{"formula": "Au2 Bi1 S4 Sb1", "sg": "Cc", "xc": "GGA-PBE", "shortest Bi nearest-neighbour distance [Å]": 2.541, "longest center-to-vertex distance in the Bi coordination polyhedron [Å]": 2.909}
{"formula": "Bi2 I3 P3 Sb2", "sg": "Cm", "xc": "PBE+D3(BJ)", "shortest Bi nearest-neighbour distance [Å]": 2.648, "longest center-to-vertex distance in the Bi coordination polyhedron [Å]": 2.676}
{"formula": "Bi2 Mg1 O6 Sn1", "sg": "Cm", "xc": "GGA-PBE", "shortest Bi nearest-neighbour distance [Å]": 2.141, "longest center-to-vertex distance in the Bi coordination polyhedron [Å]": 2.618}
{"formula": "Bi2 Fe1 O6 Ru1", "sg": "C2/m", "xc": "r²SCAN", "shortest Bi nearest-neighbour distance [Å]": 2.177, "longest center-to-vertex distance in the Bi coordination polyhedron [Å]": 2.177}
{"formula": "Ni3Bi4", "sg": "C2/m", "xc": "GGA-PBE", "shortest Bi nearest-neighbour distance [Å]": 2.712}
{"formula": "BiVS4", "sg": "P2/m", "xc": "PBE+D3(BJ)", "shortest Bi nearest-neighbour distance [Å]": 2.719, "longest center-to-vertex distance in the Bi coordination polyhedron [Å]": 2.721}
{"formula": "bismuth", "sg": "P4/nmm", "case": "under an applied pressure of 1.5 GPa", "xc": "GGA-PBE", "remark": "doubtful", "shortest Bi nearest-neighbour distance [Å]": 3.249}
{"formula": "bismuth fluoride", "sg": "Pnma", "xc": "GGA-PBEsol", "remark": "doubtful", "shortest Bi nearest-neighbour distance [Å]": 2.370, "longest center-to-vertex distance in the Bi coordination polyhedron [Å]": 2.489}